Calculated properties

pristine (-111) facet of m-ZrO2, surface Zr atom (bonded to 6 O, and to S of the adsorbate; 1.1 Å below the adsorbate-free surface's top heavy atom) beside intact adsorbed EtSH, coverage 0.75 per nm² by PBEsol ΔSCF on r²SCAN+rVV10 geometries (remark: its lab check passed, but had no case like this; its calibration, in a metal, may not carry over; less sure for a transition metal in a compound) => Zr 3d5/2 XPS peak position on a binding-energy scale zeroed at the adsorbate-free surface's vacuum level and calibrated with one measured line 186.49 eV